Task: estimate the r²SCAN result for β-NaLiSO4 in P31c.
Answer: density 2.55 g/cm³, energy above competing phases -3 meV/atom and cohesive energy 4.43 eV/atom
Experiment gives it a density of 2.54 g/cm³ (hexagonal).

Task: estimate the r2SCAN+rVV10 result for TaSeS in Pnma (no spin).
Answer: density 7.72 g/cm³, cohesive energy 5.77 eV/atom and states at Fermi level 0.777 per eV per atom